Calculated properties

[optB88-vdW//rev-vdW-DF2] elementary step Ni(acac)* → Ni* + acac* at the Ni/Si-terminated NiSi(111) surface, acac: acetylacetonate (remark: the same calculation in rev-vdW-DF2 missed its lab check; no saddle was found on the path): barrier along the proposed path, relative to the adsorbed reactant = 0.12 eV
[G0W0@ωB97X-D3(BJ)//ωB97X-D3(BJ)] gaseous SiF3(dmp), name: (3-dimethylaminopropyl)trifluorosilane: electron binding energy of occupied level 19, numbered downward from the highest with degenerate levels taken together = 17.3 eV, electron binding energy of occupied level 20, numbered downward from the highest with degenerate levels taken together = 17.8 eV, electron binding energy of occupied level 21, numbered downward from the highest with degenerate levels taken together = 18.7 eV, electron binding energy of occupied level 22, numbered downward from the highest with degenerate levels taken together = 19.6 eV
[HSE06 on r²SCAN geometries] amorphous In-Ga-Zn oxide (In:Ga:Zn = 1:3:2), O atom (bonded to 1 In, 1 Ga and 2 Zn at 1.87 to 2.38 Å), defect-free, quenched sample 6 (remark: such values missed their lab check; a learned potential made the glass): ¹⁷O C_Q = 4.42 MHz
[r²SCAN ΔSCF on r²SCAN+rVV10 geometries] zinc-blende ZnS(110) at 1 ML H2S (one per top Zn), a third of it split into SH and H, surface S atom (bonded to H and Zn; accepting an H bond from N, donating an H bond to S; level with the adsorbate-free surface's top heavy atom) beside reacted SiMe3(NMe2) (turned into C5H16NSi (with H from the slab, with no bond to the surface)), areal coverage of 0.82 per square nanometer (remark: its lab check passed, but had no case like this; the surface is metastable, as it has a lower form; other products may be lower): EB(S 2p3/2) (adsorbate-free surface E_vac = 0, calibrated to one experimental line) = 166.57 eV, sulfur 2p3/2 core-electron binding energy shift (ΔCEBE) from the same level in the substrate = 0.21 eV, S 2p3/2 initial-state shift vs. the substrate line = -0.44 eV, S 2p3/2 core-level shift from the substrate line (final-state part only) = 0.65 eV
[PW6B95-D3(BJ)//ωB97X-D3(BJ)] the gas-phase ligand exchange Rh(EtCp)(chd) + Al(CH3)3 → Rh(CH3)(chd) + Al(EtCp)(CH3)2, chd: 1,3-cyclohexadiene (remark: not checked against measurements): 298 K reaction enthalpy = 177.0 kJ mol⁻¹
[r²SCAN] rhombohedral LaAlO3 (space group R-3c), Mg on Al's site next to interstitial H, charge 0, C1 symmetry, atom: the defect's Mg, with 1 H and 6 O as neighbours (remark: may depend on the cell's size and k-points): Einstein wavenumber ν̃_E in the stiffest direction with the remaining atoms held fixed = 483 cm^-1, single-atom vibrational frequency along the axis of intermediate stiffness with all other atoms frozen = 434 cm^-1, Einstein-oscillator wavenumber ν̃_E for one atom vibrating along its axis of smallest force constant in an otherwise rigid lattice = 418 cm^-1
[r²SCAN+rVV10] bare (0001) surface of α-Al2O3, reaction AlCl3(N2H4)* + 3 H* (on O) → Al vacancy holding 3 H + AlCl3(N2H4)(g) at a top Al atom (originally bonded to 3 O), simulation cell with a 1.37 nm² cross-section parallel to the surface (remark: not checked against measurements; a state may be metastable): energy cost of releasing the etch product from the surface into the gas phase = 2.87 eV
[HSE06] B on Si's site near the interface of SiO2 on Si(001) (model 3), 1.8 Å from interface 1 on the Si side (remark: one site in one model; shallow levels aren't counted): most stable charge state over the full Si bandgap = -1 e
[r²SCAN ΔSCF on r²SCAN+rVV10 geometries] F/a-HfO2 at 6.7 F atoms nm⁻², surface Hf atom (bonded to 7 O, and to F of the adsorbate; 4.5 Å below the adsorbate-free surface's top heavy atom) beside reacted F2 (split into 2 × F (on Hf)), areal coverage of 0.84 per square nanometer (remark: its lab check passed, but had no case like this; one small patch, and a learned potential made the glass; the surface is metastable, as it has a lower form; other products may be lower; less sure for a transition metal in a compound): hafnium 4f7/2 core-electron binding energy shift (ΔCEBE) from the same level in the substrate = 0.18 eV, Hf 4f7/2 initial-state shift vs. the substrate line = 0.15 eV, Hf 4f7/2 core-level shift from the substrate line (final-state part only) = 0.03 eV
[rev-vdW-DF2] CO/HfN(100) with mixed Hf/N termination (remark: this method missed its lab check on binding energies): ΔG_ads (harmonic approximation, 200 °C, 10 Pa) = -0.06 eV, ΔG_ads (harmonic approximation, 300 °C, 10 Pa) = 0.16 eV, ΔG_ads (harmonic approximation, 400 °C, 10 Pa) = 0.38 eV
[rev-vdW-DF2] F diffusion into the Si-terminated hexagonal MoSi2(10-11) surface, 4 F adatoms per cell (5.6 per nm²), the least tightly bound one going from its lowest-energy absorbed state up to 2.15 Å deep to the lowest-energy one 2.15–4.3 Å deep, the rest staying on the surface (remark: not checked against measurements; metastable, as a structure with a displaced host atom lies lower; the saddle leads to a state with a displaced host atom; not the effective barrier, as the route passes a lower minimum that would trap the atom): ETS − EIS without zero-point energy = 0.40 eV
[r²SCAN+rVV10//rev-vdW-DF2] the reaction ZrBr4* + SiCl3* → ZrBr3* + SiBrCl3* on Si-terminated ZrSi2(021) (axes c < a < b) (remark: the same calculation in rev-vdW-DF2 missed its lab check; close to its periodic image, so may depend on the cell's size; only an estimate, as no saddle converged; further bonds break past the saddle): Ea relative to separately adsorbed reactants = 1.51 eV
[r²SCAN+rVV10 on rescaled rev-vdW-DF2 geometries] one hydrogen atom incorporated on the scandium sublattice in the outermost plane of the scandium-terminated (010) face of ScSi, axes c < a < b, H sits at the side of the vacancy, whose formation is included (remark: the same calculation in rev-vdW-DF2 missed its lab check on pure metals): substitutional formation energy of H on the Sc site relative to ½ H2(g) and bulk Sc = 2.07 eV, ΔE_seg (this site minus the equivalent site at 4.8 Å depth) = -1.14 eV
[r²SCAN] amorphous 2:3:1 indium-gallium-zinc oxide, O atom (bonded to 2 Ga and 1 Zn; 3.91 Å from the defect) at an O vacancy (charge 0; the missing O was bonded to 2 In, 1 Ga and 1 Zn; nearest metals Zn at 1.6 Å, Ga at 1.7 Å, In at 2.4 Å, In at 2.6 Å and In at 3.5 Å) (remark: such values missed their lab check; a learned potential made the glass): ¹⁷O C_Q = 4.15 MHz, quadrupole asymmetry parameter η = 0.77
[TASK] orthorhombic Pt2W (space group Immm, No. 71) (remark: not checked against measurements): ρλ along the a axis at constant λ = 5.14 ×10⁻¹⁶ Ω m², b-axis ρ₀λ figure of merit in the constant-mean-free-path approximation = 11.0 ×10⁻¹⁶ Ω m², c-axis ρ₀λ figure of merit in the constant-mean-free-path approximation = 19.5 ×10⁻¹⁶ Ω m², direction-averaged ρ₀λ product (constant mean free path approximation) = 8.91 ×10⁻¹⁶ Ω m²
[PBEsol ΔSCF on HSE06 geometries] SiO2 on 4H-SiC(0001) and (000-1), Si atom (bonded to 3 O at 1.64 to 1.66 Å and 1 Si at 2.49 Å; 1.3 Å from the defect's centre; 4.6 Å into the amorphous SiO2 from the interface at the C face (000-1) of 4H-SiC) at an O vacancy (charge 0; 4.3 Å into the amorphous SiO2 from the interface at the C face (000-1) of 4H-SiC) in a stack (remark: atoms' shifts narrowly missed their lab check; one small model of the interface; the frozen core made Si's shifts 12% too large in test molecules): Si 2p core-level shift relative to the same atom in the defect-free structure = -0.67 eV, Si 2p initial-state shift referenced to the same atom without the defect = -0.11 eV, contribution of final-state screening to the silicon 2p XPS shift compared with the same atom without the defect = -0.56 eV
[r²SCAN+rVV10] CO2 adsorbate on a clean GaAs(110) substrate, coverage 0.74 × 10¹⁴ cm⁻², molecular state (remark: this method missed its lab check): adsorption energy (negative if bound) = -0.32 eV
[r²SCAN+rVV10] CdI2-type hafnium disulfide, cobalt interstitial defect: Co–S nearest-neighbour bond length for charge +2 = 2.50 Å, Co–S nearest-neighbour bond length for charge +1 = 2.51 Å, Co–S nearest-neighbour bond length for charge -1 = 2.18 Å
[PBEsol ΔSCF on r²SCAN geometries] beta-gallium oxide (space group C2/m, No. 12), substitutional aluminum impurity at the gallium site complexed with a substitutional calcium impurity at the gallium site, charge -1, on the Ga site with 6 O at 1.94 to 2.07 Å, atom: Ca with 6 O at 2.16 to 2.32 Å, part of the defect (remark: such values missed their lab check, which had only other elements): Ca 2p XPS chemical shift vs. Ca on the Ga site (q = -1) = 0.01 eV
[r²SCAN] amorphous In-Ga-Zn oxide (In:Ga:Zn = 1:3:6), Zn atom (bonded to 5 O; 3.64 Å from the defect) at an O vacancy (charge 0; the missing O was bonded to 1 Ga and 3 Zn; nearest metals Zn at 1.7 Å, Zn at 1.7 Å, Zn at 1.9 Å, Ga at 2.1 Å and Ga at 3.3 Å) (remark: not checked against measurements; a learned potential made the glass; with the core hole its sign may differ): Zn 1s binding energy shift in the initial-state approximation, relative to the Zn mean in the pristine film = 0.76 eV, defect-induced initial-state shift in the Zn 1s binding energy of the same atom = 0.49 eV
[r²SCAN+rVV10] one Ga atom on free-standing monolayer 1H-MoS2 with O in place of both S atoms of one column, where it lands, in a periodic sheet of 81 atoms (remark: the spin state depends on the k-mesh): highest occupied level relative to vacuum on the atom side = -4.34 eV, ε_LUMO relative to E_vac on the atom's side = -4.25 eV
[optB86b-vdW on r²SCAN geometries] Ti2CN (space group I41/amd), Pt migration by the interstitial mechanism, an ordered alloy (remark: not checked against measurements): migration energy along [100] = 1.45 eV, Em (3D) = 1.63 eV, dissolution energy of Pt at the rate-limiting saddle point (reference: bulk platinum) = 10.47 eV, true interstitial energy above the ground-state configuration on a host lattice site = 1.08 eV, migration barrier for purely interstitial diffusion, without occupying a host lattice site = 0.38 eV
[rev-vdW-DF2] low-cristobalite SiO2(101) (single-silanol coverage: 4.9 nm⁻²), band of the bend of CH bonded to two C and Hf (mixed with the C-C stretch of CH bonded to two C and Hf; the 3rd highest in wavenumber of 5 such; 2 modes per cell) at the reacting site after the step O-Hf(C5H5)(NMe2)(OH)* + H2O → O-Hf(C5H5)(OH)2* + HNMe2 (earlier: HfCp(NMe2)3 binds at O-H and loses NMe2 as HNMe2, then H2O replaces the grafted group's NMe2 with OH, releasing HNMe2), cell covering 1.6 square nanometres (remark: such values missed their lab check in r2SCAN+rVV10; the product may have lower forms): intensity-weighted ⟨ν̃_harm⟩ = 1005 cm^-1
[r²SCAN] amorphous 5:1:6 indium-gallium-zinc oxide, 90 O atoms, pristine, quenched model 6 (remark: such values missed their lab check; a learned potential made the glass): average magnitude of the ¹⁷O quadrupole coupling constant C_Q over all O atoms = 2.92 MHz, mean abs(C_Q) of ¹⁷O (24 sites, O–metal CN = 3) = 4.06 MHz, mean abs(C_Q) of ¹⁷O (65 sites, O–metal CN = 4) = 2.50 MHz
[LDA] sphalerite-structure AlN:(Li,Ta) with 12.5 at.% Li and 12.5 at.% Ta relative to all cations, no applied stress, one SQS realization with cell contents Al36Li6Ta6N48 (remark: not checked against measurements): relative energy (wurtzite phase = 0) = -3.8 meV per formula unit
[PBEsol (partly with r²SCAN force constants) + T-matrix and Boltzmann transport] 4H-silicon carbide, substitutional nickel impurity at the silicon site, polytype 4H, Si h-site, defect charge -2, spin 2S = 2, no carrier-phonon scattering, N_def = 1×10²⁰ cm⁻³ (remark: the same calculation in r2SCAN missed its lab check on dopants that give free carriers; the defect's scattering is probably a little low; leaves out scattering by the defect's spin or reorientation; from a small supercell, whose images affect the defect strongly; the force constants are rough; sensitive to a small gap between the defect's levels): average phonon-defect relaxation rate 1/τ at 2 THz, force-constant change only = 670 ns⁻¹, average phonon-defect relaxation rate 1/τ at 3 THz, force-constant change only = 200 ns⁻¹, average phonon-defect relaxation rate 1/τ at 4 THz, force-constant change only = 120 ns⁻¹, average phonon-defect relaxation rate 1/τ at 6 THz, force-constant change only = 180 ns⁻¹, average phonon-defect relaxation rate 1/τ at 8 THz, force-constant change only = 150 ns⁻¹, average phonon-defect relaxation rate 1/τ at 12 THz, force-constant change only = 100 ns⁻¹
[r²SCAN] surface obtained by adding 14.3 H atoms per nm² to bare Mo(110), recoil ejection of MoH from the surface, outward-normal kick to the whole MoH group incl. shared ligands, 10 Mo-Mo, 2 Mo-H and 2 H-Mo bonds to the surface, Mo 1.08 Å below the highest atom, 0.84 nm² cell, 0 K: pre-recoil average Bader net charge of the hydrogen atoms bonded to it = -0.41 e, pre-recoil average Bader net charge of the molybdenum atoms bonded to it = 0.24 e
[PBEsol] otherwise H-covered Si(110), band of the umbrella of GeH3 bonded to Ge (mixed with the umbrella of GeH3 bonded to Si; one mode per cell) at the reacting site after the step Ge2H6(g) → GeH3* + GeH3* (at two bonded surface atoms (bare Si and bare Ge)), 1.3 nm² cell (remark: the product may have lower forms): harmonic frequency ω = 725 cm^-1
[r²SCAN] cubic nickel disilicide (NiSi2) (space group Fm-3m, No. 225), substitutional sodium impurity at the nickel site (remark: not checked against measurements): Na impurity formation energy, referenced to bulk Na and bulk Ni = 6.40 eV
[r²SCAN] am-In2O3, In atom (with a share of the trapped electrons; neighbours O at 2.09, 2.21, 2.30 and 2.38 Å; nearest metal In at 3.06 Å; 1.84 Å from the defect) at an O vacancy with one H 2.8 Å away (charge -1; as H on metal; the missing O was bonded to 4 In; the metals nearest to the vacant site are In at 1.8 Å, In at 2.1 Å, In at 2.1 Å, In at 2.6 Å and In at 3.7 Å) (remark: a learned potential made the glass; it may ionize in a larger cell; metals trap two of the electrons, and in HSE06 such forms are almost never as stable as charge +1): gain ΔNs in sphere-integrated s-state occupation, referenced to the same atom in the defect-free system = 0.15
[BEEF-vdW on rev-vdW-DF2 geometries] bare (110)-oriented tungsten surface, ordered monolayer of the carboxylic acid C7H5F9O2 (R-COOH → RCOO* + ½ H2, R = 1H,1H,2H,2H-perfluorohexyl), grafting density 2.36 molecules/nm², 1 per simulation cell (remark: not checked against measurements): bare-substrate work function = 5.06 eV
[rev-vdW-DF2] adsorbed CN on Al/Cu-terminated θ-CuAl2(101), 1.41 nm² of surface per periodic cell (remark: not checked against measurements; the surface itself rearranges): mean energy of formation per adspecies at a surface density of 4.3 nm⁻², relative to CH4(g), NH3(g) and H2(g) = 2.32 eV